DFT (PBEsol) predicts that the (110) surface plane of SnRh$_2$ (Pnma) (5.0 Å slab) has an electron work function of 4.64 eV. HSE06 hybrid DFT gives a (100) film of NiIr$_3$ (around 8 Å in thickness) an electron work function of 5.50 eV. BEEF-vdW predicts that the (10$\bar{1}$0) surface plane of AlAu$_2$Hf (P6$_3$/mmc) (3.8 Å slab) has an electron work function of 4.36 eV. DFT (PBEsol) gives the (110) surface plane of GaNiRuMg (F$\bar{4}$3m) (4.2 Å slab) an electron work function of 3.85 eV.